First-principles data

Q: What does r2SCAN with HSE06 band edges give for N on Se's site in CdGa4As4Se (space group R3m)?
A: The acceptor level (0/−1) above Ev is 0.04 eV and the acceptor level (0/−1) below Ec is 1.07 eV.

Task: estimate the DFT-HSE06 result for Si at the Ga position complexed with a vacancy on the O sublattice in beta-Ga2O3 (remark: shallow levels aren't counted).
Answer: lowest stable net charge 1 e

Q: What does DFT-r2SCAN give for the (10-10) surface of MnPdSi (space group P-62m) (ending in Mn over Si)?
A: The work function φ is 4.4 eV.

Task: estimate the DFT-r2SCAN result for a (001)-oriented surface of brezinaite (Cr3S4) (a half layer of Cr termination above S).
Answer: work function φ 4.7 eV

Q: What does DFT-r2SCAN give for a random substitutional alloy of MnMg0.75Al0.25Ge (space group #129)?
A: The average Mn–Al nearest-neighbor distance is 2.81 Å, the average Mn–Mg nearest-neighbor distance is 2.95 Å, the average Al–Ge nearest-neighbor distance is 2.81 Å and the average Mg–Ge nearest-neighbor distance is 2.84 Å.

Task: estimate the DFT-r2SCAN result for the (110) GdIn3 surface (space group #221) (a half layer of In termination above GdIn).
Answer: mean in-plane tensile surface stress 0.9 N/m

Q: What does r2SCAN+rVV10 with HSE06 band edges give for Zn vacancy in MgZnSe2 (space group Pna21) (in the growth that favours it most) (remark: further charges may be stable)?
A: The E_f(q = +2, EF = E_VBM) is 1.39 eV, the E_f(q = 0, EF = E_VBM) is 2.54 eV, the E_f(q = -1, EF = E_VBM) is 3.03 eV and the E_f(q = -2, EF = E_VBM) is 4.58 eV.

Q: What does DFT-HSE06 give for Ga on Hf's site next to Si on Hf's site in HfZrO4 (space group Pc) (an ordered alloy) (remark: the host may rearrange around Ga_Hf–Si_Hf(+2); shallow levels aren't counted)?
A: The highest thermodynamically stable charge state is 2 e.

Task: estimate the DFT-r2SCAN result for the (112) ZnBeSe2 surface (space group #115) (Se termination above ZnBe, from the bulk band edges).
Answer: valence band maximum below the vacuum level 5.9 eV

Q: What does r2SCAN+rVV10 give for the (100) CaLaBi6 surface (space group #123) (a half layer of Bi termination above CaLaBi2)?
A: The work function φ is 4.1 eV.

Q: What does DFT-r2SCAN give for the (01-1) SrRhF6 surface (space group #2) (F termination above F and F)?
A: The energy of occupied surface states above the valence band maximum is 0.16 eV and the mean in-plane tensile surface stress is 0.8 N/m.

Q: What does DFT-r2SCAN give for the (023) surface of Cu2Mg7O9 (space group P-1) (ending in Cu2Mg7O9 over Cu2Mg7O9)?
A: The surface energy per unit area is 1.1 J m-2.

Task: estimate the DFT-r2SCAN result for the (100) surface of Lu2Ta2O7 (space group Fd-3m) (ending in 5 O over O).
Answer: work function φ 4.6 eV

Q: What does r2SCAN+rVV10 give for the (010) surface of AuAlTe2 (space group Ibam) (ending in Te over AuAl)?
A: The cleavage energy is 22.5 meV/Å^2 and the mean in-plane tensile surface stress is 0.4 N/m.

Q: What does r2SCAN with HSE06 band edges give for a vacancy on the O sublattice in 3R-CuRhO2 (remark: further charges may be stable)?
A: The acceptor level (0/−1) above Ev is 1.89 eV and the acceptor level (0/−1) below Ec is 0.36 eV.

Task: estimate the DFT-HSE06 result for FePS3 (space group #12).
Answer: theoretical monolayer bandgap Eg 2.75 eV